Formula & Space group & Theory & Color coordinate L* & a* (CIELAB colour) & Yellowness (b*) & Metric chroma C*_ab \\
\hline
La2MgAu3Sn4 & P-4m2 & r2SCAN & 79 & -1 & 1 & 1 \\
Sr2Zn3Al & Cm & r2SCAN & 84 & -3 & 8 & 9 \\
BaAg3In3 & Pmmn & r2SCAN & 82 & 2 & -1 & 3 \\
LaPdAuZn & R3m & r2SCAN & 78 & 10 & 7 & 12 \\
Ag2CuGeTe4 & I-4 & r2SCAN+rVV10 & 55 & 6 & -8 & 9 \\
Fe2CoAl & F-43m & r2SCAN & 80 & -3 & 4 & 5 \\
Cu2PdIn & F-43m & r2SCAN & 84 & 2 & 20 & 20 \\
La2RhAgZn & P21/m & r2SCAN & 77 & 2 & 1 & 2 \\
ScHf3Sn2C2 & P3m1 & r2SCAN & 76 & -2 & -1 & 2 \\
Y2RuIr3Ga4 & P-4m2 & r2SCAN & 80 & 1 & 0.00 & 1 \\
SrIr2Al5 & Immm & r2SCAN & 77 & 8 & 8 & 11 \\
MgOs3B4 & Cmcm & r2SCAN & 70 & 1 & -3 & 3 \\
Ti2PtN & R-3m & r2SCAN & 75 & 8 & -1 & 8 \\
LiNb2O5 & Cmcm & r2SCAN & 43 & 40 & 18 & 44 \\
MgIn2Sn & P4/mmm & r2SCAN & 94 & -1 & 1 & 2 \\
Pt7ZnSi2 & I4/mmm & r2SCAN & 83 & 0.00 & 4 & 4 \\
PdRh5Te8 & F-43m & r2SCAN & 76 & -1 & 2 & 2 \\
Y3ScP4 & P2/c & r2SCAN & 67 & 0.00 & 1 & 1 \\
Pt3Zn2 & P4/mmm & r2SCAN & 82 & 0.00 & 5 & 5 \\
LaSbP2 & Cm & r2SCAN & 73 & 0.00 & -4 & 4 \\
PtTi3Se6 & R-3 & r2SCAN & 68 & 6 & -2 & 6 \\
Rh2MnIn & Fm-3m & r2SCAN & 77 & 0.00 & 2 & 2 \\
AA-stacked graphite (carbon) & - & r2SCAN+rVV10 & 55 & 1 & 1 & 1 \\
ZrHg2In & P4/mmm & r2SCAN & 84 & -3 & 6 & 6 \\